Fe6AlSi [#123] / r2SCAN (remark: elastically unstable) / elastic constant (C11) 320 GPa / elastic constant (C12) 13.5 GPa / elastic constant (C13) 132 GPa / elastic constant (C33) 260 GPa / elastic constant (C44) 96.9 GPa / elastic constant (C66) -8.7 GPa
RbNa2NpO5 [#71] / r2SCAN (remark: elastically unstable) / elastic constant (C11) 136 GPa / elastic constant (C12) 28.3 GPa / elastic constant (C13) 40.3 GPa / elastic constant (C22) 102 GPa / elastic constant (C23) 33.5 GPa / elastic constant (C33) 84.9 GPa
La2GaAl2 [#12] / r2SCAN / elastic constant (C11) 109 GPa / elastic constant (C12) 36.7 GPa / elastic constant (C13) 22.0 GPa / elastic constant (C22) 72.8 GPa / elastic constant (C23) 40.7 GPa / elastic constant (C33) 98.2 GPa
K3NdV2O8 [P21/m] / r2SCAN (remark: elastically unstable) / elastic constant (C44) -2.6 GPa / elastic constant (C55) 22.5 GPa / elastic constant (C66) 17.9 GPa / elastic constant (C15) 2.5 GPa / elastic constant (C25) 1.0 GPa / elastic constant (C35) -1.9 GPa
Cr2RuRh [Pmmn] / r2SCAN / elastic constant (C44) 107 GPa / elastic constant (C55) 62.6 GPa / elastic constant (C66) 104 GPa
orthorhombic PrCrO3 / r2SCAN+U / elastic constant (C44) 98.5 GPa / elastic constant (C55) 116 GPa / elastic constant (C66) 103 GPa
Ni3Sb(PO4)4 [#6] / r2SCAN+U / elastic constant (C11) 145 GPa / elastic constant (C12) 19.6 GPa / elastic constant (C13) 41.7 GPa / elastic constant (C22) 154 GPa / elastic constant (C23) 14.4 GPa / elastic constant (C33) 147 GPa
HfTeS [#12] / r2SCAN+rVV10 / elastic constant (C11) 31.2 GPa / elastic constant (C12) 7.6 GPa / elastic constant (C13) 7.2 GPa / elastic constant (C22) 85.8 GPa / elastic constant (C23) 20.0 GPa / elastic constant (C33) 107 GPa
CrV2(PO4)3 [#15] / r2SCAN+U / elastic constant (C46) 5.8 GPa
CoSc2SnO6 [#146] / r2SCAN+U / elastic constant (C11) 301 GPa / elastic constant (C12) 159 GPa / elastic constant (C13) 117 GPa / elastic constant (C33) 251 GPa / elastic constant (C44) 69.7 GPa / elastic constant (C14) 8.9 GPa
Y2FeAgC [#123] / r2SCAN / elastic constant (C11) 203 GPa / elastic constant (C12) 37.6 GPa / elastic constant (C13) 39.4 GPa / elastic constant (C33) 257 GPa / elastic constant (C44) 40.4 GPa / elastic constant (C66) 37.7 GPa
Hf2Ti4TaNb2 [#2] / r2SCAN / elastic constant (C44) 50.5 GPa / elastic constant (C55) 46.2 GPa / elastic constant (C66) 47.4 GPa / elastic constant (C14) -4.4 GPa / elastic constant (C15) 21.9 GPa / elastic constant (C16) -5.1 GPa
Sr3Au4Ga2 [#12] / r2SCAN / elastic constant (C11) 70.3 GPa / elastic constant (C12) 42.4 GPa / elastic constant (C13) 37.3 GPa / elastic constant (C22) 111 GPa / elastic constant (C23) 40.3 GPa / elastic constant (C33) 85.5 GPa
C12H15ClO3 [#2] / r2SCAN+rVV10 / elastic constant (C24) 1.5 GPa / elastic constant (C25) -1.0 GPa / elastic constant (C26) -2.8 GPa / elastic constant (C34) 1.5 GPa / elastic constant (C35) 10.4 GPa / elastic constant (C36) 2.6 GPa
Zr4CuAu [P4/mmm] / r2SCAN / elastic constant (C11) 187 GPa / elastic constant (C12) 69.3 GPa / elastic constant (C13) 103 GPa / elastic constant (C33) 157 GPa / elastic constant (C44) 67.2 GPa / elastic constant (C66) 32.6 GPa
CaNiH3BP2O10 [#15] / r2SCAN+U / elastic constant (C11) 174 GPa / elastic constant (C12) 29.8 GPa / elastic constant (C13) 46.8 GPa / elastic constant (C22) 126 GPa / elastic constant (C23) 61.1 GPa / elastic constant (C33) 168 GPa